Within BLYP, the (010) surface of GeSiP2 (space group Cm) (8.6 Å film) is found to have a work function Φ of 4.7 eV. A nanosheet of VAsO5 (space group P-1) (1 layer) was studied in PBE+D3(BJ), where its ΔE_f equals -1.5 eV per atom.